HSE06 predicts that Zn3SnSe4 (I-42m, #121) has a volume of 26.5 Å^3/atom.